{"formula": "PtRh3Se8 (platinum rhodium selenide)", "sg": "C2/m, #12", "xc": "r2SCAN+rVV10", "resistivity times mean free path along worst axis [×10⁻¹⁶ Ω m²]": 24.0}
{"formula": "intermetallic Mg6RhGa2", "sg": "P-62m, #189", "xc": "r2SCAN meta-GGA", "resistivity times mean free path along worst axis [×10⁻¹⁶ Ω m²]": 19.7}